Calculated properties

rev-vdW-DF2 predicts that adsorbed AlBr3 on W(110) (remark: a pose with a barely broken bond is lower; some starts fell apart, so it may be short-lived) has a zero-point energy change on adsorption of 0.01 eV, a net Bader charge on the adsorbate of -0.32 e, a work function change on adsorption (one adsorbate per 1.14 nm²) of -0.25 eV and a highest harmonic wavenumber of the adsorbate of 373 cm-1.

rev-vdW-DF2 predicts that Co(acac)2 adsorbed on Co/Si-terminated CoSi(100) (acac: acetylacetonate) has a zero-point energy change on adsorption of 0 eV, a net Bader charge on the adsorbate of -0.31 e, a work function change on adsorption (one adsorbate per 1.56 nm²) of -0.92 eV and a highest harmonic wavenumber of the adsorbate of 3099 cm-1.

rev-vdW-DF2 gives adsorbed CH3N(CH3)CH2C(CH3)O on Al-terminated θ-CuAl2(001) a zero-point energy change on adsorption of 0.08 eV, a net Bader charge on the adsorbate of -1.75 e, a work function change on adsorption (one adsorbate per 1.46 nm²) of -0.81 eV and a highest harmonic wavenumber of the adsorbate of 3067 cm-1.

rev-vdW-DF2 gives SiI2 adsorbed on CsCl-type RuSi(110) with Ru/Si termination (remark: some starts fell apart, so it may be short-lived) a zero-point energy change on adsorption of 0.02 eV, a net Bader charge on the adsorbate of 0.05 e, a work function change on adsorption (one adsorbate per 0.97 nm²) of -0.21 eV and a highest harmonic wavenumber of the adsorbate of 268 cm-1.

rev-vdW-DF2 predicts that adsorbed H2 on Ni(111) has a zero-point energy change on adsorption of 0.09 eV, a net Bader charge on the adsorbate of -0.02 e, a work function change on adsorption (one adsorbate per 0.85 nm²) of -0.26 eV and a highest harmonic wavenumber of the adsorbate of 2626 cm-1.

rev-vdW-DF2 predicts that RuO3 on the Al-terminated (100) surface of RuAl has a zero-point energy change on adsorption of 0.05 eV, a net Bader charge on the adsorbate of -3.84 e, a work function change on adsorption (one adsorbate per 1.07 nm²) of 1.05 eV and a highest harmonic wavenumber of the adsorbate of 663 cm-1.

rev-vdW-DF2 predicts that Al(CH3)F2 adsorbed on the Al/Co termination of CoAl(110) (remark: some starts fell apart, so it may be short-lived) has a zero-point energy change on adsorption of 0.01 eV, a net Bader charge on the adsorbate of -0.36 e, a work function change on adsorption (one adsorbate per 0.91 nm²) of 0.09 eV and a highest harmonic wavenumber of the adsorbate of 3010 cm-1.

rev-vdW-DF2 predicts that adsorbed cyclic C(CH2)CHCHCHCH on the Al3Sc(111) surface exposing both Al and Sc has a zero-point energy change on adsorption of 0.03 eV, a net Bader charge on the adsorbate of -1.20 e, a work function change on adsorption (one adsorbate per 1.16 nm²) of -0.30 eV and a highest harmonic wavenumber of the adsorbate of 3131 cm-1.

rev-vdW-DF2 predicts that CH3I adsorbed on Si-terminated PtSi(011) (axes b < a < c) has a zero-point energy change on adsorption of 0.02 eV, a net Bader charge on the adsorbate of 0.17 e, a work function change on adsorption (one adsorbate per 1.58 nm²) of -0.62 eV and a highest harmonic wavenumber of the adsorbate of 3106 cm-1.

rev-vdW-DF2 predicts that CH3CHNCH3 on the Sc/Si-terminated ScSi(010) surface (c < a < b setting) (remark: the program warned about an electronic state) has a zero-point energy change on adsorption of -0.03 eV, a net Bader charge on the adsorbate of -1.11 e, a work function change on adsorption (one adsorbate per 1.16 nm²) of 0.30 eV and a highest harmonic wavenumber of the adsorbate of 2969 cm-1.

rev-vdW-DF2 predicts that Ir(Me-amd)(CO)2 adsorbed on Si-terminated IrSi(011) (axes b < a < c) (Me-amd: N,N'-dimethylacetamidinate) has a zero-point energy change on adsorption of 0.04 eV, a net Bader charge on the adsorbate of -1.05 e, a work function change on adsorption (one adsorbate per 1.57 nm²) of -0.74 eV and a highest harmonic wavenumber of the adsorbate of 3084 cm-1.

rev-vdW-DF2 predicts that HCN adsorbed on the Si/Ti termination of Ti5Si3(0001) (remark: the program warned about an electronic state) has a zero-point energy change on adsorption of 0.07 eV, a net Bader charge on the adsorbate of -1.84 e, a work function change on adsorption (one adsorbate per 1.44 nm²) of -0.09 eV and a highest harmonic wavenumber of the adsorbate of 2979 cm-1.